Computed values

Formula, Space group, System, Theory, Computed absorption onset relative to the band gap [eV], Refractive index at a wavelength of 589 nm, Birefringence Δn at 589 nm
monoclinic Hf2TiNb3O9N3, P21, "gap: HSE06, wavelength: 589, thickness: 500", "an independent-particle absorption spectrum (r2SCAN, shifted to HSE06's gap)", 0.01, 2.62, 0.148